Calculated properties

crystal; symmetry; system; functional; total magnetic moment per atom [Bohr magnetons per atom]
CrF6Zn; R-3, no. 148; +2.4% uniaxial deformation along [0001]; PBEsol; 0.25